formula & system & functional & remark & net Ir growth per cycle (100 °C) [atoms/nm²] \\
\hline
thermal ALD of Ir on Ir(211) from Ir(CH2CHCHCH2)Cp, then O2 & doses: 10 Pa for 2 s then 100 Pa for 10 s, with 5 s purges & a mean-field microkinetic model on optB88-vdW//rev-vdW-DF2 (worse than guessing on published processes) & this model missed its lab check; every site acts as a step edge in the model; the precursor already loosens a ligand as it lands; the model has no sink for the precursor's carbon, so any that stays limits growth; crowding rests on a rough rule; no growth of Ir, with solid IrO2 favoured; that may be false, as this functional puts deposition too far uphill & -0.0084 \\